Calculated properties

When hexagonal Nb2SiC in No. 194 (+1% biaxial strain in the (0001) plane) is calculated with OFR2, the density of electronic states g(E) within roughly 0.2 eV on either side of the Fermi level is 0.336 states/eV per atom, the strain-induced change in total energy is 1.997 meV/atom and the mean in-plane stress σ∥ (positive = tensile) is 2.473 GPa.

When rhombohedral Au6Al intermetallic in No. 148 (at 5 GPa) is calculated with DFT (PBEsol), the density of electronic states g(E) within roughly 0.2 eV on either side of the Fermi level is 0.311 states/eV per atom.

We ran vdW-DF on NbPt2 in Fd-3m and found that its density of electronic states g(E) within roughly 0.2 eV on either side of the Fermi level is 1.344 states/eV per atom, its Voigt–Reuss–Hill shear modulus is 97.05 GPa, its Young's modulus E in the Hill approximation is 253.2 GPa, its C11 is 308.2 GPa, its C12 is 169.2 GPa and its C44 is 121.4 GPa.

When La2PdAgO6 in R-3 is calculated with DFT (r2SCAN), the density of electronic states g(E) within roughly 0.2 eV on either side of the Fermi level is 0.597 states/eV per atom.

We ran WC on LaZn2GeC in Cmcm (+1.6% biaxial strain in the (001) plane) and found that its density of electronic states g(E) within roughly 0.2 eV on either side of the Fermi level is 0.417 states/eV per atom.

We ran WC on Zn2VSe4 in I-4 and found that its density of electronic states g(E) within roughly 0.2 eV on either side of the Fermi level is 0.409 states/eV per atom, its spin polarisation of the electronic states near the Fermi level is 99.94 % and its largest local magnetic moment (spin contribution) is 1.052 μB.

When orthorhombic cadmium strontium rhodium oxide (CdSr2RhO5) in No. 71 is calculated with DFT (r2SCAN), the density of electronic states g(E) within roughly 0.2 eV on either side of the Fermi level is 0.285 states/eV per atom.

When orthorhombic lead copper oxide (PbCuO2) in No. 65 (on the lattice of CaCuO2) is calculated with hybrid DFT (HSE06), the density of electronic states g(E) within roughly 0.2 eV on either side of the Fermi level is 0.218 states/eV per atom.

We ran DFT (r2SCAN) on hexagonal Ta4Fe3 intermetallic in No. 191 and found that its density of electronic states g(E) within roughly 0.2 eV on either side of the Fermi level is 0.769 states/eV per atom, its spin polarisation of the electronic states near the Fermi level is 15.32 % and its largest local magnetic moment (spin contribution) is 2.078 μB.

When tetragonal niobium ruthenium platinum silicide (Nb2RuPt3Si4) in No. 115 (at 15 GPa) is calculated with TPSS, the density of electronic states g(E) within roughly 0.2 eV on either side of the Fermi level is 0.512 states/eV per atom.

When Cr3Si-type triniobium aluminide (-1% uniaxial strain along [001]) is calculated with TASK, the density of electronic states g(E) within roughly 0.2 eV on either side of the Fermi level is 1.304 states/eV per atom.

When tetragonal TaRh intermetallic in No. 123 is calculated with DFT (PBEsol), the density of electronic states g(E) within roughly 0.2 eV on either side of the Fermi level is 0.726 states/eV per atom, the Fermi velocity averaged over the Fermi surface is 6.448 10⁵ m/s, the Voigt–Reuss–Hill shear modulus is 94.49 GPa, the Young's modulus E in the Hill approximation is 253.1 GPa, the C11 is 426.4 GPa and the C12 is 155.9 GPa.

When tetragonal TiTa2Cu intermetallic in No. 99 is calculated with MS-B86bl, the density of electronic states g(E) within roughly 0.2 eV on either side of the Fermi level is 0.944 states/eV per atom and the Fermi velocity averaged over the Fermi surface is 3.670 10⁵ m/s.

We ran HSE12s on orthorhombic Hf4TiMo intermetallic in No. 38 (at 4 GPa) and found that its density of electronic states g(E) within roughly 0.2 eV on either side of the Fermi level is 0.784 states/eV per atom.

When trigonal tungsten platinum sulfide (WPtS4) in No. 164 is calculated with GFN1-xTB (tight binding) (remark: doubtful: it relaxed to a cell whose proportions differ from the given one's by over 8%), the density of electronic states g(E) within roughly 0.2 eV on either side of the Fermi level is 0.273 states/eV per atom.

We ran WC on orthorhombic scandium sulfide (Sc4S) in No. 64 and found that its density of electronic states g(E) within roughly 0.2 eV on either side of the Fermi level is 1.362 states/eV per atom.